When K<sub>11</sub>Zn<sub>8</sub>InF<sub>28</sub> in C2/m, monoclinic is calculated with r2SCAN+rVV10, the bulk modulus B<sub>0</sub> is 67 GPa.
We ran G₀W₀@r2SCAN on MgCN<sub>2</sub> in R-3m, rhombohedral and found that its theoretical G0W0 band gap is 6.75 eV.
When Ca<sub>2</sub>PdO<sub>3</sub>(001) surface in Immm, orthorhombic is calculated with r²SCAN, the E<sub>vac</sub> − E<sub>VBM</sub> is 3.44 eV.
We ran r2SCAN+U+rVV10 on In<sub>2</sub>Ti<sub>5</sub>O<sub>11</sub>(100) surface in P2<sub>1</sub>/m, monoclinic and found that its surface energy γ is 0.06 J/m².
We ran r²SCAN on La<sub>4</sub>MgBi<sub>2</sub> in I-42d, tetragonal and found that its bulk modulus B<sub>0</sub> is 42 GPa.
When CaSiAs<sub>2</sub> in I-42d, tetragonal is calculated with HSE06, the theoretical minimum vertical gap between the valence and conduction bands is 2.09 eV.
We ran HSE06 on BiBO3 in P212121 and found that its theoretical minimum vertical gap between the valence and conduction bands is 4.89 eV and its theoretical E<sub>gap</sub> with SO coupling is 4.22 eV.
We ran r²SCAN on In<sub>8</sub>W<sub>7</sub>Se<sub>15</sub>S<sub>7</sub> in P3, trigonal and found that its ΔH<sub>f</sub> is -0.70 eV per atom.
We ran r2SCAN+rVV10 on Tl(IO<sub>3</sub>)(SeO<sub>4</sub>) in P-1, triclinic and found that its volume is 14.7 A^3/atom.
When Tm<sub>2</sub>YSiO<sub>5</sub>N in Cc, monoclinic is calculated with r²SCAN, the volume is 12.6 A^3/atom.
We ran optB86b-vdW on W<sub>4</sub>Mo<sub>3</sub>As<sub>14</sub>Te<sub>14</sub> in P3, trigonal (remark: with spin-orbit coupling) and found that its signed distance to the hull of all other phases (positive above) is 54 meV atom⁻¹.
When SrAl4O7 in C2/c is calculated with r²SCAN, the density is 3.25 g/cc, the signed distance to the hull of all other phases (positive above) is 13 meV atom⁻¹ and the atomization energy per atom is 6.32 eV per atom. In experiments on SrAl4O7 (β, orthorhombic, Cmme), the density is 4.84 g/cm³ (single crystal, X-ray density, phase prepared at high pressure).
When La<sub>3</sub>ThRu<sub>6</sub>Os<sub>2</sub> in R-3m, rhombohedral is calculated with r²SCAN, the volume is 19.0 A^3/atom.
We ran r²SCAN on KPbBiTeO6 in R3 and found that its volume is 16.2 A^3/atom.
When a neutral tantalum-site vacancy in Ta<sub>49</sub>Ni<sub>11</sub>Si<sub>12</sub> in P422, tetragonal (Ta-rich) is calculated with r²SCAN, the defect formation enthalpy ΔH<sub>f</sub> is 0.15 eV.
When LuSeI in Pmmn, orthorhombic is calculated with HSE06, the theoretical band gap E<sub>g</sub> is 3.20 eV.